[rev-vdW-DF2] PdZn5 (Amm2), (110) face, 3.5 Å thin film (remark: doubtful): N(E) within ~0.2 eV of E_F = 0.370 states/eV per atom